Computed values

We ran SevenNet-l3i5 (machine-learned potential) on monoclinic InTlCaBr4 (space group Cm) and found that its ΔH_f is -1.40 eV/atom.

We ran GGA-PBEsol on monoclinic PbAgBr3 (space group Pm) (biaxially strained by +2.4% in the (001) plane) (remark: without LO-TO splitting) and found that its maximum zone-center phonon frequency (no LO-TO splitting) is 154 cm^-1.

When B3As2Sb (space group I-4m2) (+4.5% shear strain between [001] and [110]) is calculated with PET-OMAD-S (machine-learned potential), the E(ε) − E(0) is 10.28 meV atom⁻¹ and the shearing stress (τ) is 4.929 GPa.

We ran MACE-MPA-0 (machine-learned potential) on tetragonal ordered W0.75Mo0.25 (space group P4/nmm) and found that its ΔH_f is 0.00 eV/atom.

When orthorhombic AgPt2Y2 (space group Immm) is calculated with BEEF-vdW (remark: doubtful: it relaxed to a cell whose proportions differ from the given one's by over 8%), the ΔH_f is -0.93 eV/atom.

When RhCu2Zn3 (space group P4/mmm) is calculated with HSE (remark: doubtful: it includes the strain energy of another functional's geometry), the ΔH_f is -0.28 eV/atom.

When rhombohedral CSi9 (space group R3m) is calculated with TASK, the calculated band-gap energy is 0.00 eV.

When monoclinic Y5Si (space group C2/m) is calculated with GGA-PBEsol, the electronic DOS in a window of about ±0.2 eV centered on the Fermi energy is 1.313 states/eV per atom.